First-principles data

At the PET-MAD-S 1.6 (machine-learned potential) level, BaSiF6 (space group R-3) shows a frequency of the lowest Γ-point optical mode (negative values denote imaginary frequencies) of 76.23 cm^-1.